Computed values

MgCdAl2Ga2O8 in Imm2, #44 | PBEsol (remark: doubtful) | directionally averaged hole effective mass (harmonic mean) 1.099 m₀
Pb2TiSnO6 in Fm-3m, #225 | PBE+U (remark: doubtful) | directionally averaged hole effective mass (harmonic mean) 1.534 m₀
Al4Sb3As in P-43m | r²SCAN | directionally averaged hole effective mass (harmonic mean) 0.207 m₀ | polycrystalline shear modulus in the Voigt-Reuss-Hill approximation 34.83 GPa | E_Hill 87.49 GPa | max. Γ phonon freq. (computed cell) 357.7 1/cm | mixing enthalpy with respect to F-43m AlAs and F-43m AlSb 27.47 meV/atom
strontium aluminum niobate in P4/mmm, #123 | rSCAN (remark: doubtful) | directionally averaged hole effective mass (harmonic mean) 1.374 m₀
Ga2SeS in P3m1, sheet, 1 layer | r2SCAN+D3(BJ) | directionally averaged hole effective mass (harmonic mean) 2.910 m₀
Hf2SnGeO8 in Pm, #6 | PBEsol (remark: doubtful) | directionally averaged hole effective mass (harmonic mean) 3.557 m₀
ZnHg3Cd4Te8 in C2, #5 | PBEsol+D3(BJ) (remark: doubtful: the gap is so narrow that the bands may be inverted) | directionally averaged hole effective mass (harmonic mean) 0.065 m₀
Sc2GaN3 in I4/mmm, #139 | WC | directionally averaged hole effective mass (harmonic mean) 0.336 m₀
Mg4ZnCd2O7 in Cm, #8 | PBE | directionally averaged hole effective mass (harmonic mean) 1.343 m₀ | mixing enthalpy with respect to C2/m Mg4Zn3O7 and C2/m Mg4Cd3O7 15.98 meV/atom
In2AlGaO6 in R3, #146 | LDA (remark: doubtful) | directionally averaged hole effective mass (harmonic mean) 2.638 m₀
Ba2SrPbSn4O12 in I4/mmm, #139 | r²SCAN (remark: doubtful) | directionally averaged hole effective mass (harmonic mean) 1.135 m₀
SnGeSi2O8 in P1 | PBEsol (remark: doubtful) | directionally averaged hole effective mass (harmonic mean) 3.195 m₀